Compound  Symmetry  Functional  Remark  Energy of mixing from VRu8 and VCu8 in the I4/mmm structure [meV/atom]
orthorhombic VCu7Ru  Imm2  HSE03  doubtful: it includes the strain energy of another functional's geometry  66.43
orthorhombic VCu3Ru5  Imm2  MACE-MPA-0 (machine-learned potential)  doubtful: the cell and its end members may not have kept one structure  32.47